Task: estimate the r2SCAN+rVV10 result for AgGeCl3 (space group R3c).
Answer: hull distance 60 meV per atom, cohesive energy 3.04 eV/atom and calculated density 3.59 g/cm³

Task: estimate the r2SCAN+rVV10 result for NbTl2Br6 (space group P21/c).
Answer: net magnetization 0.042 T

Q: What does r2SCAN+U give for CrInPbF6 (space group P-31c)?
A: The E_f is -2.56 eV/atom.

Q: What does r2SCAN meta-GGA give for La2InAl2 (space group P4/mbm)?
A: The shear modulus is 25.1 GPa, the Young's modulus E is 65.2 GPa, the Poisson's ratio is 0.30, the calculated density is 5.43 g/cm³, the bulk modulus is 52.7 GPa and the elastic anisotropy index Aᵁ is 2.8.

Q: What does r2SCAN meta-GGA give for LiMgAl3H12 (space group P21/c)?
A: The computed band-gap energy is 5.56 eV.

Q: What does r2SCAN meta-GGA give for TiZrCa2Si2O10 (space group P-1)?
A: The stiffness matrix element C11 is 229 GPa, the stiffness matrix element C12 is 87.3 GPa, the stiffness matrix element C13 is 90.7 GPa, the stiffness matrix element C22 is 250 GPa, the stiffness matrix element C23 is 77.5 GPa and the stiffness matrix element C33 is 202 GPa.

Q: What does r2SCAN meta-GGA give for ZnCa2Sr (space group P4mm)?
A: The width of the hyperbolic region is 0.00 eV and the mean imaginary part of the interband dielectric function from 800 to 2500 nm is 26.

Task: estimate the r2SCAN meta-GGA result for Ca6PS4 (space group Cmcm).
Answer: shear modulus 34.7 GPa, Young's modulus E 85.3 GPa, Poisson's ratio 0.23, calculated density 2.47 g/cm³, bulk modulus 52.4 GPa and elastic anisotropy index Aᵁ 0.19